Computed values

[DFT-PBE] ordered Hg0.5Zn0.5Se in P3m1 (remark: doubtful): G_VRH = 17.16 GPa, Young's modulus (Voigt–Reuss–Hill average) = 45.99 GPa, C11 = 67.46 GPa, C12 = 38.41 GPa, C13 = 31.81 GPa, C33 = 93.47 GPa
[PET-OMat-S (machine-learned potential)] InBNSb in P3m1: G_VRH = 40.30 GPa, Young's modulus (Voigt–Reuss–Hill average) = 103.7 GPa, C11 = 155.8 GPa, C12 = 58.40 GPa, C13 = 28.77 GPa, C33 = 183.1 GPa
[MACE-MPA-0 (machine-learned potential)] CdAs2O6 in P-31m: G_VRH = 59.96 GPa, Young's modulus (Voigt–Reuss–Hill average) = 156.3 GPa, C11 = 289.9 GPa, C12 = 129.3 GPa, C13 = 63.30 GPa, C33 = 168.9 GPa
[PET-OMat-S (machine-learned potential)] RuCo7 in Cmm2: G_VRH = 98.77 GPa, Young's modulus (Voigt–Reuss–Hill average) = 244.4 GPa, isotropic Poisson ratio (VRH) = 0.237, aggregate compressional wave velocity VP = 5.474 km s⁻¹, aggregate shear-wave velocity VS = 3.213 km s⁻¹, Debye temperature from elastic wave velocities = 474.8 K
[rigid-ion Morse (force field)] TiSiO4 in I-4: G_VRH = 34.40 GPa, Young's modulus (Voigt–Reuss–Hill average) = 93.34 GPa, C11 = 132.7 GPa, C12 = 96.48 GPa, C44 = 52.79 GPa, isotropic Poisson ratio (VRH) = 0.357
[DFT-PBEsol] GaInAl2N4 in P2/m: G_VRH = 143.5 GPa, Young's modulus (Voigt–Reuss–Hill average) = 356.0 GPa, isotropic Poisson ratio (VRH) = 0.240, aggregate compressional wave velocity VP = 8.154 km s⁻¹, aggregate shear-wave velocity VS = 4.769 km s⁻¹
[MACE-MPA-0 (machine-learned potential)] LiCaZn2 in F-43m: G_VRH = 7.36 GPa, Young's modulus (Voigt–Reuss–Hill average) = 20.76 GPa, C11 = 54.69 GPa, C12 = 30.03 GPa, C44 = 5.14 GPa, isotropic Poisson ratio (VRH) = 0.410
[DFT-PBE] BeTe2 in Pa-3 (remark: doubtful): G_VRH = 26.81 GPa, Young's modulus (Voigt–Reuss–Hill average) = 69.02 GPa, C11 = 70.73 GPa, C12 = 45.68 GPa, C44 = 44.37 GPa, isotropic Poisson ratio (VRH) = 0.287